First-principles data

## monoclinic ZrO2 (P21/c), Mn on Zr's site, charge +1, spin 2, about C1 symmetry, nucleus: Zr with 7 O at 2.04 to 2.28 Å, 3.14 Å from the atom with the most spin
PBEsol on HSE06 geometries results
remark: not checked against measurements
⁹¹Zr quadrupole coupling constant C<sub>Q</sub>: -21.2 MHz